Calculated properties

[r²SCAN] La2 O4 Si1 Te1 (Pbcm): dE_g/dP = 18.8 meV/GPa, computed hydrostatic deformation potential of the gap (dE_g/dlnV) = -2.02 eV, computed volume deformation potential of the minimum direct band gap = -2.47 eV, K = 108 GPa
[r²SCAN] Mn3 W13 (Amm2): formation enthalpy = 0.11 eV/atom
[r2SCAN+U+rVV10] Tl2MnGeCl6 (R-3): separation of the two highest valence bands in the VBM spin channel = 0.42 eV
[r2SCAN+rVV10] Br7 Cs1 Nb3 S1 (P2₁/c): Fermi-level density of states = 0.19 per eV per atom